Computed values

| Crystal | Case | Theory | Remark | Cu 2p3/2 binding energy (referenced to the Fermi level, calibrated to one measured line) [eV] | Cu 2p3/2 chemical shift referenced to the substrate's own Cu 2p3/2 line [eV] |
|---|---|---|---|---|---|
| bare Cu(111) slab | surface Cu atom (bonded to 9 Cu, and to Si of the adsorbate; level with the adsorbate-free surface's top heavy atom) beside the adsorbed product of the step SiH4 → SiH3* + H*, surface coverage 1.14 nm⁻² | PBEsol ΔSCF on r2SCAN+rVV10 geometries | its lab check passed, but had no case like this; the product may have lower forms | 932.92 | 0.11 |